Calculated properties

r2SCAN-D4//ωB97X-D3(BJ) gives the gas-phase dissociative electron attachment e⁻ + PH(OH) → PH⁻ + OH (remark: not checked against measurements) a thermochemical threshold energy at 0 K of 2.74 eV.

r2SCAN with HSE06 band edges predicts that Sb at the Ti position (Sb_{Ti}) in rutile (TiO₂) (remark: a further charge may be stable; this method missed its lab check) has a highest stable charge of 1 e and a lowest stable charge of 0.00 e.

LDA predicts that (Ga, Y)-codoped w-AlN with Ga on 16.7% and Y on 16.7% of cation sites (zero pressure, one Al₃₂Ga₈Y₈N₄₈ SQS, single-domain state) (remark: not checked against measurements) has a piezoelectric constant e33 of 1.82 C/m², a piezoelectric constant e31 of -0.70 C/m², a piezoelectric constant e15 of -0.42 C/m² and a piezoelectric constant e31,f of a clamped film of -1.47 C/m².

rev-vdW-DF2 gives the reaction Al(CH3CH(CH2)CH3)2(Cp)* → Al(CH3CH(CH2)CH3)2* + (Cp)* on Al-terminated Al3Ti(110) a Al-C distance in the transition state (breaking bond) of 2.38 Å, a magnitude of the transition state's imaginary frequency (rigid slab) of 63 cm-1, a net Bader charge on the adsorbate in the transition state of -0.56 e and a zero-point correction to the forward barrier of -0.07 eV.

r2SCAN gives P6_3mc GaN with a substitutional O_N concentration of 9.2×10²⁰ cm⁻³ (2.08% of N sites) (periodic neutral impurities, r2SCAN lattice of the undoped host, spin-orbit coupling neglected) (remark: not checked against measurements) a Fermi level above the conduction band edge (undoped host with as many electrons in rigid bands) of 1.173 eV and a density of states at the Fermi level (undoped host with as many electrons in rigid bands) of 1.7e+21 per eV per cm³.

optB88-vdW//rev-vdW-DF2 gives Pt(CH₂)(CH₃) adsorbed on the Pt (111) facet (remark: the same calculation in rev-vdW-DF2 missed its lab check) a formation energy (against Pt(s), CH4(g) and H2(g)) of 1.45 eV.

r2SCAN on r2SCAN+rVV10 geometries gives a surface Hf atom (bonded to 5 O and 2 F; 1.4 Å below the surface's top heavy atom; one of 4 alike) of fluorinated monoclinic HfO2(001), with 7.6 bridging F per nm² (remark: one of several forms of this termination; the surface is metastable, as it has a lower form) a Bader charge of Hf (ground state) of 2.68 e and a Bader charge of Hf (with the core hole, counting its charge) of 2.85 e.

HSE06 on r2SCAN+rVV10 geometries gives rock salt Al0.67Sc0.33N with La on 2.08% of the cation sites (stress-free, one quasi-random Al31Sc16LaN48 cell) (remark: the same calculation in r2SCAN+rVV10 missed its lab check) an energy relative to the wurtzite phase of 166.3 meV per formula unit.

PBEsol ΔSCF on r2SCAN+rVV10 geometries predicts that a surface Ti atom (bonded to 5 N, and to Si of the adsorbate; 0.1 Å below the adsorbate-free surface's top heavy atom) beside reacted SiCl4 (split into Cl3Si (on Ti) and Cl (on Ti)) on bare TiN(100) (coverage 0.86 per nm²) (remark: its lab check passed, but had no case like this; other products may be lower) has a core-level Ti 2p3/2 binding-energy shift (relative to the substrate's own line) of -0.02 eV.

LDA on r2SCAN geometries gives the ISF lying in the (111) plane of ZnTe (space group F-43m, No. 216) (at an electron carrier density n_e of 10×10^20 cm^-3) (remark: not checked against measurements) a fault energy of 17.0 mJ/m².

LDA gives perovskite SrTiO3 with 1 Zr for Ti in 4 formula units ((001) film at +2% biaxial strain, space group P1, pseudocubic axes a ≤ b, single domain at 0 K and fixed strain) (remark: the same calculation in r2SCAN+rVV10 missed its lab check; for one orientation of the dopants; the cell is polar, so this may be a frozen ferroelectric's response; omits the quantum motion that keeps real SrTiO3 non-polar) a mean static permittivity of 67.5, a static permittivity normal to the film of 85.7, a static permittivity along a of 56.0, a static permittivity along b of 61.0 and a static permittivity along c of 85.7.

PBEsol gives polar orthorhombic Hf₀.₅Zr₀.₅O₂ with Ge substituting for 6.25% of the cations (single-domain (001) epitaxial film at 0% in-plane biaxial strain, single Hf₁₅Zr₁₅Ge₂O₆₄ SQS, 1 ∥ long axis, 3 ∥ polarization defined relative to the fluorite phase) (remark: not checked against measurements) a piezoelectric constant d33,f of a clamped film (along its normal) of -4.43 pm/V.